Calculated properties

r²SCAN gives tetragonal Cu$_4$BaSe$_4$ (I4/m, #87) an imaginary part of the dielectric constant due to interband transitions at 0.5 eV of 33, an imaginary part of the dielectric constant due to interband transitions at 0.75 eV of 11, an imaginary part of the dielectric constant due to interband transitions at 1 eV of 2.4, an imaginary part of the dielectric constant due to interband transitions at 1.25 eV of 1.4, an imaginary part of the dielectric constant due to interband transitions at 1.5 eV of 0.86 and an imaginary part of the dielectric constant due to interband transitions at 2 eV of 1.1.
r²SCAN predicts that YMgZr2N (P4/mmm) has an imaginary part of the dielectric constant due to interband transitions at 3 eV of 13 and an imaginary part of the dielectric constant due to interband transitions at 5 eV of 4.4.
r²SCAN predicts that SrAg3Ge (P4/nmm) has an imaginary part of the dielectric constant due to interband transitions at 3 eV of 6.4 and an imaginary part of the dielectric constant due to interband transitions at 5 eV of 3.8.
r²SCAN predicts that ZrNiIn (Pmma) has an imaginary part of the dielectric constant due to interband transitions at 3 eV of 18 and an imaginary part of the dielectric constant due to interband transitions at 5 eV of 9.5.